DFT results

compound & space group & system & theory & remark & electron affinity [eV] \\
\hline
ZrP2O6F2 & P-3m1 & 2D slab, 2-layer & LDA & - & 3.97 \\
scandium aluminate & - & (010) thin film, approximately 8 Å thick, indexed in the ordered unit cell, with In on the outermost Sc sites & SOGGA & - & 4.02 \\
Mg2C & Fm-3m & (111) surface, 18.8 Å film & LDA & - & 1.67 \\
Pb2RuBiO6 & P21/c & (001) surface, 16.6 Å thick film & r2SCAN & not the ground state & 4.18 \\
InAl4As3Sb2 & C2 & (100) surface, 4.7 Å thick film & HSEsol & - & 4.72 \\
RbH2OF & Pnma & (010) surface, 8.3 Å film & HSE06 & - & 0.87 \\
In4AlN5 & Cm & (010) surface, 3.4 Å thick film & r2SCAN & doubtful: the cells may differ in a second way, such as a distortion that only some of them made, so their differences needn't come from the stated change & 3.91 \\
VPt2SSe5 & Cm & 2D slab, 2-layer & HSE06+D3(BJ) & doubtful: this k-mesh is coarse for a metal & 4.92 \\
Bi3SbS6 & - & (110) film, about 8 Å thick (on the ordered crystal's own axes), with Te for the outermost S & PBEsol & - & 4.52 \\
HfGeO4 & P4/nbm & (100) surface, 10.2 Å film & HSE06 & - & 3.26 \\
double perovskite Ca2ScOsO6 & - & (010) surface, 11.2 Å thick film & PBEsol & not the ground state & 4.44 \\
FrZnAs & P-6m2 & (11-20) surface, 6.4 Å film & r2SCAN & - & 2.25 \\
In2Ga2P3As & - & (11-20) thin film, approximately 10 Å thick, indexed in the ordered unit cell, with N on the outermost As sites & r2SCAN & - & 3.86 \\
InGaSb2 & Pmn21 & (010) surface, 18.0 Å thick film & HSEsol & - & 3.98 \\
Rb2NaLaF6 & I4/m & (100) surface, 12.7 Å thick film & HISS & - & 1.09 \\
HfSnSe2Te2 & C2/m & (010) surface, 7.7 Å thick film & LDA & - & 5.25 \\
Al2Se5 & C2/m & 2D slab, thickness 1 layer & r2SCAN+D3(BJ) & - & 3.88 \\
Rb2NaIrCl6 & P-3m1 & (11-20) surface, 14.0 Å thick film & r2SCAN & - & 3.56 \\
SrGaAlSe4 & P4/nbm & (100) surface, 11.5 Å thick film & HISS & - & 3.51 \\
BaAl2S4 & I422 & (100) surface, 11.5 Å film & r2SCAN+D4 & - & 2.52 \\
InAl3P3As & Cm & (010) surface, 9.9 Å thick film & LDA & - & 4.60 \\
YAsS4 & P-1 & 2D slab, thickness 1 layer & rev-vdW-DF2 & - & 5.31 \\
CsClF & I4/mmm & (110) surface, 9.0 Å thick film & r2SCAN & - & 2.92 \\
Bi3InSe6 & Cmc21 & (100) surface, 11.5 Å thick film & HSE06 & - & 3.51 \\